Simulation summary

Co₄NiAl₃ (Cmmm, No. 65) was studied in SOGGA11 (remark: doubtful: it includes the strain energy of another functional's geometry), where its alloy formation enthalpy from the Cmmm parent compounds Co₅Al₃ and Ni₅Al₃ equals 9.552 meV atom⁻¹.